formula	space group	method	cell volume per atom [Å³/atom]
AsF6Li3	C2/m	r²SCAN	11.7
Ba2CoTeO6	I4/mmm	r²SCAN	13.5
terbium rhodium boride TbRh3B2	P6/mmm	PBE	13.3
BaCa2Br6	P21/c	r2SCAN+rVV10	34.2